Calculated properties

| formula | space group | system | theory | specific surface energy [J/m²] |
|---|---|---|---|---|
| Y4SiGeS2 (100) | I-4m2 | 8.5 Å film | PBEsol | 0.8 |